Q: What does r2SCAN meta-GGA give for rhombohedral NdSc3Zr4O14 [R-3m]?
A: The theoretical density is 5.21 g cm⁻³ and the E_compound − E_competing phases is 202 meV atom⁻¹.

Q: What does r2SCAN meta-GGA give for Cu2ZnSiSe2S2 [P1]?
A: The shear modulus is 35 GPa and the modulus of elasticity is 91 GPa.